compound; space group; system; theory; result
Zr3AlC; #221; -; r2SCAN meta-GGA; "shear modulus μ 85 GPa; tensile modulus 214 GPa"
Ca4MnO5; C2/m; -; r2SCAN meta-GGA; total magnetic moment per atom 0.00 μB per atom
La2Pd3Al2; #63; -; r2SCAN meta-GGA; bulk elastic modulus 89 GPa
Ag3SbTe3; R-3; -; HSE06 hybrid DFT; calculated minimum direct band gap 1.14 eV
NbMoGaC; P63mc; spin-orbit: if heavy; r2SCAN meta-GGA; "ρph(300 K) along the best-conducting direction (r2SCAN, SOC-corrected where applicable) 27.63 micro-ohm cm; ρ_max/ρ_min over directions (r2SCAN, SOC-corrected where applicable) 3.69; Ziman resistivity ρe-ph at T = 77 K (r²SCAN plus SOC correction, if any) 4.50 micro-ohm cm; r2SCAN phonon-limited temperature coefficient of resistivity α at 300 K with any correction for spin-orbit coupling 0.412 % per K; Drude relaxation time at 300 K (r2SCAN, with any spin-orbit correction) 6.5 fs; plasma frequency (r2SCAN, with any SOC correction) 4.54 eV"
Ag2InGaTe2Se2; #5; -; r2SCAN meta-GGA; V/N 29.3 Å³/atom
Ca3Nb2O8; #64; -; HSE06 hybrid DFT; V/N 15.2 Å³/atom
Cu2HgSiTe2Se2; #5; -; HSE06 hybrid DFT; "lattice thermal conductivity along the a axis at 300 K from the Boltzmann transport equation with HSE06 1.51 W m⁻¹ K⁻¹; lattice thermal conductivity κb at 300 K from HSE06 BTE calculations 1.78 W m⁻¹ K⁻¹; c-axis κl at T = 300 K obtained by solving the BTE at the HSE06 level 1.71 W m⁻¹ K⁻¹; phonon mean free path at 50% cumulative lattice thermal conductivity at 300 K (BTE, HSE06) 76.3 nm; average isotopically pure lattice thermal conductivity at 300 K (BTE, HSE06) 1.63 W m⁻¹ K⁻¹; four-phonon scattering rate normalized to the total rate for heat-carrying phonons at 300 K (BTE at the HSE06 level) 18.9 %"
Mg3GaN; #221; -; r2SCAN meta-GGA; total magnetic moment per atom 0.00 μB per atom
CaS; #216; -; r2SCAN meta-GGA; "TD-DFT optical penetration depth δp at λ = 30.4 nm 32.6 nm; TD-DFT optical penetration depth δp at λ = 58.4 nm 37.9 nm; TDDFT reflectance at 30.4 nm 1.04 %; TDDFT reflectance at 58.4 nm 1 %"
K5ThF9; Cmc21; -; r2SCAN+rVV10; "shear modulus μ 17 GPa; tensile modulus 44 GPa"
CsSmCdSe3; #63; -; Boltzmann equation in r2SCAN; "off-diagonal fraction κOD/κL at 300 K (BTE, r2SCAN) 8.56 %; ratio of largest to smallest principal lattice thermal conductivity at 300 K from the phonon Boltzmann equation at the r²SCAN level 4.00; r2SCAN BTE phonon thermal conductivity κph in the direction of poorest heat conduction at 300 K 0.39 W m⁻¹ K⁻¹; mean fractional phonon linewidth at T = 300 K from r²SCAN Boltzmann transport calculations 2.59 %; isotropic average of the lattice thermal conductivity at 300 K at the r2SCAN level 1 W m⁻¹ K⁻¹"